trigonal Ta4Nb2C3 [No. 156], substitutional nitrogen impurity at the carbon site (N_C) (site 1 of 3), on 1 of 12 sublattice sites; DFT (PBEsol); substitution energy: -1.1 eV
orthorhombic SeS [No. 19], substitutional tellurium impurity at the selenium site (Te_Se) (site 2 of 2), on 1 of 16 sublattice sites; r2SCAN+D4 (remark: doubtful: it includes the strain energy of another functional's geometry); substitution energy: 0.1 eV